{"compound": "NbVN2", "space_group": "P3m1", "system": "(11-20) surface, 6.1 Å film", "method": "DFT-PBE", "ionization energy [eV]": 4.02}